Simulation summary

According to r2SCAN ΔSCF on r2SCAN+rVV10 geometries, an O atom (bonded to C and Hf, and to Hf of the surface; one of 2 alike) of intact adsorbed Hf(OiPr)4 on hydroxylated monoclinic HfO2(-111), with 2.3 terminal OH and 2.3 bridging OH per nm² (coverage 0.57 per nm²) (remark: its lab check passed, but had no case like this) has an O 1s core ionization energy (relative to the vacuum level of the surface with no adsorbate, calibrated using one experimental peak) of 536.25 eV, an O 1s relative binding energy (substrate line set to zero) of 1.04 eV, an initial-state contribution to the O 1s core-level shift relative to the substrate peak of 0.45 eV and a final-state relaxation term in BE(O 1s) − BE(substrate O 1s) of 0.59 eV.
According to HSE06 ΔSCF on r2SCAN+rVV10 geometries, a surface O atom (bonded to H and 2 Al, and to Co of the adsorbate; donating 2 H bonds to O; level with the adsorbate-free surface's top heavy atom) beside the adsorbed product of the step O-H* + CoCp(CO)2 → O-Co(CO)2* + CpH on hydroxylated α-Al2O3(0001), with 15.3 bridging OH per nm² (coverage 0.73 per nm²) (remark: its lab check passed, but had no case like this; the product may have lower forms) has an O 1s core ionization energy (relative to the vacuum level of the surface with no adsorbate, calibrated using one experimental peak) of 536.22 eV and an O 1s relative binding energy (substrate line set to zero) of 2.06 eV.
At the HSE06 ΔSCF on r2SCAN+rVV10 geometries level, an O atom (in C5H15N2O3Sn; bonded to C and O) of the adsorbed product of the step O-SnMe(NMe2)2* + O3 → O-Sn(NMe2)2(OOOMe)* (earlier: SnMe(NMe2)3 binds at O-H and loses NMe2 as HNMe2) on (101)-oriented α-cristobalite SiO2 with a single-silanol surface concentration of 4.9 × 10¹⁴ cm⁻² (adsorbed at a surface density of 0.61 × 10¹⁴ per cm²) (remark: its lab check passed, but had no case like this; the product may have lower forms) shows an O 1s core ionization energy (relative to the vacuum level of the surface with no adsorbate, calibrated using one experimental peak) of 539.78 eV and an O 1s relative binding energy (substrate line set to zero) of 1.83 eV.
At the r2SCAN ΔSCF on r2SCAN+rVV10 geometries level, a surface O atom (bonded to H and Zn, and to Sn of the adsorbate; donating an H bond to O; 0.6 Å above the adsorbate-free surface's top heavy atom) beside the adsorbed product of the step O-H* + Sn(tBu)(NMe2)3 → O-Sn(tBu)(NMe2)2* + HNMe2 on hydroxylated wz-ZnO(0001) (5.6 μ-OH nm⁻²) (adsorbed at a surface density of 0.92 × 10¹⁴ per cm²) (remark: its lab check passed, but had no case like this; the slab has an unscreened polarization field; the slab's own field lowers the top's lines by roughly 0.2 eV against the substrate's; the product may have lower forms) shows an O 1s core ionization energy (relative to the vacuum level of the surface with no adsorbate, calibrated using one experimental peak) of 534.38 eV, an O 1s relative binding energy (substrate line set to zero) of 1.11 eV and an initial-state contribution to the O 1s core-level shift relative to the substrate peak of 0.27 eV.